First-principles data

crystal  system  functional  remark  core-level Si 2p3/2 binding-energy shift (relative to Si bonded to 4 O in gaseous Si(OEt)4) [eV]  initial-state part of the Si 2p3/2 shift (relative to Si bonded to 4 O in gaseous Si(OEt)4) [eV]  final-state (screening) part of the Si 2p3/2 shift (relative to Si bonded to 4 O in gaseous Si(OEt)4) [eV]
non-crystalline InGaZnO₄ carrying 6.9 OH per nm² of surface  Si atom (bonded to 4 O, and to O of the surface) of intact adsorbed Si(OEt)4, 0.86 nm⁻² coverage  r2SCAN ΔSCF on r2SCAN+rVV10 geometries  not checked against measurements; one small patch, and a learned potential made the glass; the surface is metastable, as it has a lower form; partly dissociated, with a bond stretched by over 18%; a bond of the surface opens  -0.64  0.53  -1.17